Simulation summary

r²SCAN gives potassium 5-azidotetrazolate (KCN₇) [P2₁/c] an elastic constant (C11) of 28.3 GPa, an elastic constant (C12) of 9.7 GPa, an elastic constant (C13) of 12.2 GPa, an elastic constant (C22) of 33.8 GPa, an elastic constant (C23) of 14.9 GPa and an elastic constant (C33) of 16.3 GPa. r²SCAN gives NaOsAsO₆ [C2] a distance to the next valence band of its spin of 0.00 eV. HSE predicts that BaFeMo2O8 [C2/m] has a calculated band gap of 2.4 eV. r²SCAN+U+rVV10 predicts that Cu5MnBr12 [C2/m] has a mean spins with what they induce (Mn) of 5 μB.